The reaction Si-O + H2 → Si-H + H-O of one molecule with one Si-O bond in SiO₂ glass of ordinary density modelled by the bond-switching method (representative scissile bond of 1.62 Å, attacked Si center 4-fold coordinated by O, departing O 2-fold by Si with a bond angle of 127°) was studied in transition-state theory on r2SCAN+rVV10 (remark: not checked against measurements; the glass is a bond-switching model; no tunnelling or back reaction), where its log10 of the pre-exponential factor in s⁻¹ at 900 °C, including the zero-point contribution equals 10.4.
The reaction P=O + HCl → P(Cl)-OH of one molecule with one P=O bond in borophosphosilicate glass (Si₂₈B₆P₄O₇₅, B:P:Si = 3:2:14) (at a representative 1.45 Å P=O bond, attack at the P of the PO₄ unit with bonds of 1.45, 1.57, 1.57 and 1.58 Å, double-bond O linked to 1 P) was studied in transition-state theory on r2SCAN+rVV10 (remark: not checked against measurements; the glass is a bond-switching model; no tunnelling or back reaction), where its log10 of the pre-exponential factor in s⁻¹ at 900 °C, including the zero-point contribution equals 11.5.
Within transition-state theory on r2SCAN+rVV10, the reaction Zn-O + NH3 → Zn-NH2 + H-O of one molecule with one Zn-O bond in Zn₂SiO₄ with an amorphous structure (single 3.35 Å bond chosen for low ETS, 3 O around the attacked Zn, 1 Si and 2 Zn around the leaving O, whose other bonds make 65°, 113° and 139° with this one) (remark: not checked against measurements; a learned potential made the glass; other bonds change too; the attacked bond doesn't fully break; no tunnelling or back reaction) is found to have a log10 of the pre-exponential factor in s⁻¹ at 25 °C, including the zero-point contribution of 14.4, a log10 of the pre-exponential factor in s⁻¹ at 400 °C, including the zero-point contribution of 13.5 and a log10 of the pre-exponential factor in s⁻¹ at 900 °C, including the zero-point contribution of 13.2.
The reaction Si-Si + CH3OH → Si-OCH3 + H-Si of one molecule with one Si-Si bond in a-Si:H (10% H, H₁₂Si₁₀₈ cell) (reaction at one typical bond 2.38 Å long, with 4 Si around the attacked silicon and 4 Si around the outgoing one, whose remaining bonds lie 96°, 110° and 131° from the reacting bond) was studied in transition-state theory on r2SCAN+rVV10 (remark: not checked against measurements; a learned potential made the glass; other bonds change too; the highest of 2 saddles; no tunnelling or back reaction), where its log10 of the pre-exponential factor in s⁻¹ at 25 °C, including the zero-point contribution equals 15.1, its log10 of the rate constant in s⁻¹ from the pre-reaction complex at 400 °C equals -8.8, its log10 of the pre-exponential factor in s⁻¹ at 400 °C, including the zero-point contribution equals 13.4, its log10 of the rate constant in s⁻¹ from the pre-reaction complex at 900 °C equals 0.2 and its log10 of the pre-exponential factor in s⁻¹ at 900 °C, including the zero-point contribution equals 12.9.
The reaction Si-Si + HBr → Si-Br + H-Si of one molecule with one Si-Si bond in a-SiC:H (42 at.% H, Si₄₀C₄₄H₆₀) (at one 2.39 Å bond picked for a low transition state, for a low product and as typical, with the attacked Si bonded to 2 C and 2 Si, and the leaving Si to 1 H, 2 C and 1 Si at angles of 98°, 116° and 116° to the bond) was studied in transition-state theory on r2SCAN+rVV10 (remark: not checked against measurements; the glass is a bond-switching model; no tunnelling or back reaction), where its log10 of the pre-exponential factor in s⁻¹ at 25 °C, including the zero-point contribution equals 13.8, its log10 of the rate constant in s⁻¹ from the pre-reaction complex at 400 °C equals 7.1, its log10 of the rate in s⁻¹, normalized per bond, at the equilibrium gas loading for 1 bar and 400 °C equals -4.0, its log10 of the pre-exponential factor in s⁻¹ at 400 °C, including the zero-point contribution equals 13.3, its log10 of the rate constant in s⁻¹ from the pre-reaction complex at 900 °C equals 9.6 and its log10 of the rate in s⁻¹, normalized per bond, at the equilibrium gas loading for 1 bar and 900 °C equals 0.2.
The reaction Si-O + H2S → Si-SH + H-O of one molecule with one Si-O bond in H-containing amorphous SiOCN (11 at.% H, simulated as Si₄₀O₄₀N₁₈C₁₀H₁₄) (a single typical 1.62 Å bond between the attacked Si (bound to 3 O, 1 N) and the leaving O (bound to 2 Si, bond angle 120°)) was studied in transition-state theory on r2SCAN+rVV10 (remark: not checked against measurements; the glass is a bond-switching model; the attacked bond doesn't fully break; no tunnelling or back reaction), where its log10 of the pre-exponential factor in s⁻¹ at 900 °C, including the zero-point contribution equals 11.1.
Within transition-state theory on r2SCAN+rVV10, the reaction Al-O + HBr → Al-Br + H-O of one molecule with one Al-O bond in Al₃O₃N with an amorphous structure (for one typical Al–O bond of length 1.76 Å, Al bound to 2 O and 2 N, departing O bound to 3 Al, Al–O–Al angles of 93° and 137° to this bond) (remark: not checked against measurements; a learned potential made the glass; other bonds change too; the attacked bond doesn't fully break; no tunnelling or back reaction) is found to have a log10 of the pre-exponential factor in s⁻¹ at 25 °C, including the zero-point contribution of 13.9, a log10 of the pre-exponential factor in s⁻¹ at 400 °C, including the zero-point contribution of 13.5 and a log10 of the pre-exponential factor in s⁻¹ at 900 °C, including the zero-point contribution of 13.4.
The reaction Se-Se + H2 → Se-H + H-Se of one molecule with one Se-Se bond in GeSe₂ with an amorphous structure (chosen typical bond 2.34 Å, attacked Se 1×Se + 1×Ge, leaving Se 1×Se + 1×Ge at 102° to the bond) was studied in transition-state theory on r2SCAN+rVV10 (remark: not checked against measurements; a learned potential made the glass; other bonds change too; no tunnelling or back reaction), where its log10 of the pre-exponential factor in s⁻¹ at 900 °C, including the zero-point contribution equals 12.4.
Within transition-state theory on r2SCAN+rVV10, the reaction As-Se + HCl → As-Cl + H-Se of one molecule with one As-Se bond in As₂Se₃ with an amorphous structure (representative scissile bond of 2.42 Å, attacked As center 3-fold coordinated by Se, departing Se 2-fold by As with a bond angle of 100°) (remark: not checked against measurements; a learned potential made the glass; a higher saddle may lie on the way; no tunnelling or back reaction) is found to have a log10 of the pre-exponential factor in s⁻¹ at 25 °C, including the zero-point contribution of 12.7, a log10 of the rate constant in s⁻¹ from the pre-reaction complex at 400 °C of 9.8, a log10 of the rate in s⁻¹, normalized per bond, at the equilibrium gas loading for 1 bar and 400 °C of -4.0, a log10 of the pre-exponential factor in s⁻¹ at 400 °C, including the zero-point contribution of 12.7, a log10 of the rate constant in s⁻¹ from the pre-reaction complex at 900 °C of 11.1 and a log10 of the rate in s⁻¹, normalized per bond, at the equilibrium gas loading for 1 bar and 900 °C of 0.0.
Within transition-state theory on r2SCAN+rVV10, the reaction Sn-O + CH3OH → Sn-OCH3 + H-O of one molecule with one Sn-O bond in amorphous SnO2 (at one 1.93 Å bond picked for a low transition state, with the attacked Sn bonded to 5 O, and the leaving O to 2 Sn at an angle of 141° to the bond) (remark: not checked against measurements; a learned potential made the glass; other bonds change too; the attacked bond doesn't fully break; no tunnelling or back reaction) is found to have a log10 of the pre-exponential factor in s⁻¹ at 25 °C, including the zero-point contribution of 15.0, a log10 of the pre-exponential factor in s⁻¹ at 400 °C, including the zero-point contribution of 14.0 and a log10 of the pre-exponential factor in s⁻¹ at 900 °C, including the zero-point contribution of 13.7.
Within transition-state theory on r2SCAN+rVV10, the reaction Si-O + NH3 → Si-NH2 + H-O of one molecule with one Si-O bond in amorphous La2Si2O7 (at one 1.61 Å bond picked as typical, with the attacked Si bonded to 4 O, and the leaving O to 1 Si and 2 La at angles of 95° and 139° to the bond) (remark: not checked against measurements; a learned potential made the glass; other bonds change too; includes the molecule's move from another atom, where it may react more easily; the attacked bond doesn't fully break; no tunnelling or back reaction) is found to have a log10 of the pre-exponential factor in s⁻¹ at 25 °C, including the zero-point contribution of 15.7, a log10 of the pre-exponential factor in s⁻¹ at 400 °C, including the zero-point contribution of 14.4 and a log10 of the pre-exponential factor in s⁻¹ at 900 °C, including the zero-point contribution of 14.0.
The reaction Si-CH3 + H2S → Si-SH + CH4 of one molecule with one Si-CH3 bond in amorphous organosilicate dielectric (SiCOH) containing one -CH3 group per silicon atom (simulated as Si₂₂C₂₂O₃₃H₆₆) (representative scissile bond of 1.85 Å, attacked Si center bearing 3 O and 1 C, departing C bearing 3 H and 1 Si, angled 110°, 111° and 112° from that bond) was studied in transition-state theory on r2SCAN+rVV10 (remark: not checked against measurements; the glass is a bond-switching model; no tunnelling or back reaction), where its log10 of the pre-exponential factor in s⁻¹ at 900 °C, including the zero-point contribution equals 12.0.
The reaction Hf-O + HCl → Hf-Cl + H-O of one molecule with one Hf-O bond in Hf₂Si₂O₅N₂ with an amorphous structure (at one 2.02 Å bond picked for a low transition state, with the attacked Hf bonded to 3 O and 2 N, and the leaving O to 1 Si and 1 Hf at an angle of 104° to the bond) was studied in transition-state theory on r2SCAN+rVV10 (remark: not checked against measurements; a learned potential made the glass; the attacked bond doesn't fully break; no tunnelling or back reaction), where its log10 of the pre-exponential factor in s⁻¹ at 25 °C, including the zero-point contribution equals 13.4, its log10 of the pre-exponential factor in s⁻¹ at 400 °C, including the zero-point contribution equals 13.3 and its log10 of the pre-exponential factor in s⁻¹ at 900 °C, including the zero-point contribution equals 13.3.
Within transition-state theory on r2SCAN+rVV10, the reaction W-O + NH3 → W-NH2 + H-O of one molecule with one W-O bond in amorphous WO3 (at one 1.7 Å bond picked as typical, with the attacked W bonded to 5 O, and the leaving O to 1 W) (remark: not checked against measurements; a learned potential made the glass; its cells are open ones, with large voids; the attacked bond doesn't fully break; no tunnelling or back reaction) is found to have a log10 of the pre-exponential factor in s⁻¹ at 25 °C, including the zero-point contribution of 16.2, a log10 of the pre-exponential factor in s⁻¹ at 400 °C, including the zero-point contribution of 14.7 and a log10 of the pre-exponential factor in s⁻¹ at 900 °C, including the zero-point contribution of 14.3.
Within transition-state theory on r2SCAN+rVV10, the reaction Si-H + HCl → Si-Cl + H2 of one molecule with one Si-H bond in amorphous SiCN:H with a hydrogen content of 21 at.% (simulation cell Si₄₆N₃₂C₂₆H₂₈) (at a representative 1.49 Å Si–H bond, with the attacked Si coordinated by 1 H, 1 N and 2 C, and the leaving H by 1 Si) (remark: not checked against measurements; the glass is a bond-switching model; other bonds change too; no tunnelling or back reaction) is found to have a log10 of the pre-exponential factor in s⁻¹ at 25 °C, including the zero-point contribution of 13.1, a log10 of the pre-exponential factor in s⁻¹ at 400 °C, including the zero-point contribution of 12.8 and a log10 of the pre-exponential factor in s⁻¹ at 900 °C, including the zero-point contribution of 12.8.